## a-SiO₂ slab carrying 1.4 free OH per nm² of surface, etch step (*O)2SiF2 + HF(g) → (*O)SiF3 + *OH (HF breaking the Si-O back bond; once the site has reacted with 1 HF), reacting Si: initial d(Si-F) = 1.58, 1.58 Å, d(Si-O) = 1.59, 1.61 Å, 1.59 Å bond broken, 1.45 nm² supercell
HSE06-D3(BJ)//r²SCAN+rVV10 results
remark: not checked against measurements; one patch of a glass that a learned potential made; one site of one small amorphous model; the surface is metastable, as it has a lower form
adsorption energy of the pre-reaction complex (negative if exothermic): -0.44 eV